Calculated properties

a-Si3N4 with 4.3 NH2/nm² and 4.3 NH/nm², reaction [C11H19O2]* + Mo(CO)6 → [C11H19O2]Mo(CO)5* + CO at a full inhibitor layer of 2,2,6,6-tetramethyl-3,5-heptanedione (enol) (bound by Hthd + NH2* → C11H19O2* + NH3; 1.7 per nm²), 1.16 nm² of surface per supercell
functional: r2SCAN+rVV10
remark: not checked against measurements; its edge-sharing tetrahedra may be unusually reactive; one patch of a glass that a learned potential made; the slab has a lower form
transition-state energy relative to the separated reactants: 1.57 eV
activation barrier relative to the adsorbed state: 2.00 eV
energy of the adsorbed products relative to the separated reactants: 1.18 eV
overall energy change of reaction from isolated reactants to isolated products: 1.20 eV

methyl-terminated amorphous SiO2 with residual OH (2.8 Si-CH3 and 1.4 OH per nm²), a model of SiOCH, reaction O-H* + Ru(tmm)(CO)3 → O-Ru(CO)3(tmm·H)* (Ru(tmm)(CO)3 = tricarbonyl(trimethylenemethane)ruthenium) at a full inhibitor layer of methanesulfonic acid (bound by MeSO3H + OH* → CH3SO3* + H2O; 0.7 per nm²), 1.45 nm² of surface per supercell
functional: optB88-vdW//r2SCAN+rVV10
remark: not checked against measurements; one patch of a glass that a learned potential made; the slab may have a lower form
transition-state energy relative to the separated reactants: 1.79 eV
activation barrier relative to the adsorbed state: 2.43 eV
inhibitor-induced shift in transition-state energy (inhibited minus uninhibited surface, each at its best site): 1.56 eV
energy of the adsorbed products relative to the separated reactants: 0.76 eV

pristine W(110), reaction SiH(NMe2)3 → Si(NMe2)3* + H* (SiH(NMe2)3 = tris(dimethylamino)silane) at a full inhibitor layer of aniline (bound by aniline → C6H6N* + ½ H2; 2.0 per nm²), less one molecule per cell,, 1.48 nm² of surface per supercell
functional: optB88-vdW//r2SCAN+rVV10
remark: not checked against measurements; from a constrained structure, not a true saddle
transition-state energy relative to the separated reactants: -2.12 eV

amorphous Al2O3 with 7.2 OH per 100 Å² of surface, reaction O-H* + Ru(EtCp)2 → O-Ru(EtCp)* + EtCpH (Ru(EtCp)2 = bis(ethylcyclopentadienyl)ruthenium) at a full inhibitor layer of acetylacetone (enol) (bound by Hacac + OH* → C5H7O2* + H2O; 3.6 per nm²), less one molecule per cell,, 1.11 nm² of surface per supercell
functional: ωB97M-V//r2SCAN+rVV10
remark: not checked against measurements; an unconfirmed saddle; one patch of a glass that a learned potential made; the slab has a lower form
transition-state energy relative to the separated reactants: 2.16 eV
activation barrier relative to the adsorbed state: 3.03 eV
inhibitor-induced shift in transition-state energy (inhibited minus uninhibited surface, each at its best site): 1.14 eV

pristine Ru(0001), reaction [C5H6O2]H* + Ru(EtCp)2 → [C5H6O2]Ru(EtCp)* + EtCpH (Ru(EtCp)2 = bis(ethylcyclopentadienyl)ruthenium) at a full inhibitor layer of acetylacetone (enol) (bound by Hacac → C5H7O2* + ½ H2; 2.5 per nm²), 1.57 nm² of surface per supercell
functional: optB88-vdW//r2SCAN+rVV10
remark: not checked against measurements
transition-state energy relative to the separated reactants: 1.58 eV
activation barrier relative to the adsorbed state: 2.74 eV
energy of the adsorbed products relative to the separated reactants: 0.46 eV
overall energy change of reaction from isolated reactants to isolated products: 1.96 eV

amorphous HfO2 with 6.7 OH per 100 Å² of surface, reaction [C6H6N]* + HfI4 → I* + [C6H6N]HfI3 at a full inhibitor layer of aniline (bound by aniline + OH* → C6H6N* + H2O; 4.2 per nm²), 1.19 nm² of surface per supercell
functional: rev-vdW-DF2//r2SCAN+rVV10
remark: not checked against measurements; from a constrained structure, not a true saddle; one patch of a glass that a learned potential made
transition-state energy relative to the separated reactants: 1.09 eV
activation barrier relative to the adsorbed state: 1.59 eV